First-principles data

According to PET-OMAD-S+D3(BJ) (machine-learned potential), gray As ([1-100] axis strained uniaxially by +2%) (remark: doubtful: it relaxed to a cell whose proportions differ from the given one's by over 8%) has a total energy per atom referenced to zero strain of 2.436 meV per atom and a σ_uniaxial (tensile > 0) of 1.980 GPa.
According to LDA, gold copper telluride (AuCuTe) (space group Cmcm) (remark: doubtful: it includes the strain energy of another functional's geometry) has a formation energy from the elements of 0.18 eV atom⁻¹.
According to LDA, the Ir-Co compound Ir3Co (space group I4/mmm) ([001] axis strained uniaxially by -1%) has an average DOS within approximately ±0.2 eV of the Fermi level of 1.235 states/eV per atom, an average electron speed at the Fermi level of 4.180 10⁵ m/s and a largest local spin magnetic moment μ_spin of 0.000 μ_B.
According to HSE06, Li2ZnBr2I2 (space group P1) has an incompressibility of 12 GPa.
At the HSE06 level, Rb2SnH5F (space group I4mm) (+2.25% [100] uniaxial strain, lateral dimensions fixed) shows a calculated minimum vertical band gap of 3.212 eV, a median optical transition energy of 8.896 eV, a total energy per atom referenced to zero strain of 0.431 meV per atom and a σ_uniaxial (tensile > 0) of 0.499 GPa.
According to HSE06, the Fe-Ir compound Fe5Ir4 (space group I4/mmm) (remark: not the ground state) has an average DOS within approximately ±0.2 eV of the Fermi level of 0.414 states/eV per atom, a degree of spin polarisation around E_F of 10.24 % and a largest local spin magnetic moment μ_spin of 3.252 μ_B.
According to rMS-RPBEl, CGe13Si2 (space group P3m1) (biaxial ε_∥ = +1%, (0001) plane) has an average DOS within approximately ±0.4 eV of the Fermi level of 0.062 states/eV per atom.
At the r²SCAN level, MgCd4S3Te2 (space group R3m) shows an average volume per atom of 28.8 A^3/atom.